First-principles data

Sb$_2$Te$_3$ (antimony tritelluride), 2D form, biaxial strain ε$_∥$ = +1.5%
functional: HSE03
ionization energy: 5.20 eV

CoBrCl, 2D form
functional: r²SCAN
ionization energy: 6.71 eV

MoSTe, 2D form, uniaxial strain of +2% parallel to the shortest primitive vector
functional: HSE06@PBE
remark: doubtful
ionization energy: 5.97 eV

Bi$_3$SbSe$_2$Te$_4$, 2D form, biaxial strain ε$_∥$ = -0.75%
functional: RPBE
remark: doubtful
ionization energy: 5.55 eV

Bi$_2$Te$_3$ (bismuth(III) telluride), 2D form, biaxial strain ε$_∥$ = +2.25%
functional: HSE06+D4
ionization energy: 5.94 eV

SnO (stannous oxide), 2D form, uniaxial strain of +1.2% parallel to the shortest primitive vector
functional: HSEsol
ionization energy: 6.07 eV

WTe$_2$ (tungsten telluride), 2D form
functional: HSE06@PBE
ionization energy: 4.83 eV

GeS, sheet, +1.2% biaxial strain in its plane
functional: DFT-LDA
ionization energy: 5.53 eV